Calculated properties

1. (110) Cu1 Rh1 Sn1 Ti1 surface in No. 216, thickness t = 8.8 Å: r²SCAN WF 4.43 eV